We ran rev-vdW-DF2 on an ordered monolayer of the sulfonic acid C8H18O3S (R-SO3H → RSO3* + H*, R = octyl, H* on a surface anion) on bare (101) surface of anatase TiO2 (remark: this kind of calculation missed its lab check) and found that its energetically most favorable coverage on a per-molecule basis (out of 2.58, 3.45 and 5.17) is 2.58 molecules/nm².
We ran r2SCAN+rVV10 on rev-vdW-DF2 geometries on an ordered monolayer of the alcohol C18H38O (R-OH → RO* + H*, R = octadecyl, H* on a surface anion) on clean Cu2O(111) surface (remark: this kind of calculation missed its lab check; a non-stoichiometric surface may be more stable; at one density or more, not every molecule is bonded to the surface; at one density or more, protons moved, so the layer isn't quite the equation's product; at one density or more, includes a rearrangement of the surface) and found that its energetically most favourable coverage on a per-molecule basis, of 3.23 and 4.84 is 3.23 molecules/nm².
We ran BEEF-vdW on rev-vdW-DF2 geometries on an ordered monolayer of the thiol C2H6S (R-SH → RS* + H*, R = ethyl, H* on a surface anion) on bare α-Al2O3(0001) (remark: this kind of calculation missed its lab check) and found that its energetically most favorable coverage on a per-molecule basis (out of 2.56, 3.41 and 5.11) is 2.56 molecules/nm².
We ran rev-vdW-DF2 on an ordered monolayer of the phosphonic acid C6H7O3P (R-PO(OH)2 → RPO3* + H2, R = phenyl) on adsorbate-free Cu(100) surface (remark: this kind of calculation missed its lab check) and found that its energetically most favorable coverage on a per-molecule basis (out of 3.94, 4.51 and 5.26) is 3.94 molecules/nm².
When an ordered monolayer of the phosphonic acid C6H7O3P (R-PO(OH)2 → RPO3H* + H*, R = phenyl, H* on a surface anion) on bare monoclinic HfO2(001) is calculated with rev-vdW-DF2 (remark: this kind of calculation missed its lab check; at one density or more, includes a rearrangement of the surface; at one density or more, protons moved, so the layer isn't quite the equation's product), the energetically most favourable coverage on a per-molecule basis, of 2.53 and 3.79 is 2.53 molecules/nm².
We ran rev-vdW-DF2 on an ordered monolayer of the carboxylic acid C7H6O2 (R-COOH → RCOO* + ½ H2, R = phenyl) on clean TiN(100) surface (remark: this kind of calculation missed its lab check) and found that its energetically most favorable coverage on a per-molecule basis (out of 3.2, 3.74 and 4.48) is 4.48 molecules/nm².
We ran rev-vdW-DF2 on an ordered monolayer of the thiol C11H24S (R-SH → RS* + ½ H2, R = undecyl) on adsorbate-free Co(0001) surface (remark: this kind of calculation missed its lab check) and found that its energetically most favorable coverage on a per-molecule basis (out of 3.81, 4.76 and 5.44) is 5.44 molecules/nm².
When an ordered monolayer of the thiol C11H22S (R-SH → RS* + H*, R = undec-10-enyl, H* on a surface anion) on bare (001)-oriented monoclinic WO3 surface is calculated with BEEF-vdW on rev-vdW-DF2 geometries (remark: this kind of calculation missed its lab check; at one density or more, protons moved, so the layer isn't quite the equation's product), the energetically most favourable coverage on a per-molecule basis, of 1.84 and 3.69 is 1.84 molecules/nm².